Calculated properties

1. clean Si(100)-p(2×2) surface with asymmetric dimers, C atom (bonded to 3 H and B; one of 3 alike) of intact adsorbed BMe3, coverage 0.85 per nm²: r²SCAN+rVV10 (remark: at best metastable, as a reacted form is lower) C-H bond length (min) 1.09 angstrom, longest C-H bond distance 1.10 angstrom, C–B bond length 1.61 angstrom, z coordinate relative to the highest non-hydrogen atom of the slab without adsorbate 2.5 angstrom
2. dried amorphous SiO2, with strained, exposed Si and 1.4 free OH per nm², surface O atom (bonded to 2 Si, and to Mo of the adsorbate; 0.8 Å below the adsorbate-free surface's top heavy atom; one of 2 alike) beside reacted Mo(NMe2)4 (split into C6H18MoN3 (on O) and C2H6N (on Si)), coverage 0.69 per nm²: r²SCAN+rVV10 (remark: one small patch, and a learned potential made the glass; the surface is metastable, as it has a lower form; other products may be lower) O-Si bond length (min) 1.67 angstrom, longest O-Si bond distance 1.74 angstrom, interatomic distance of the O-Mo bond (substrate to adsorbate) 2.49 angstrom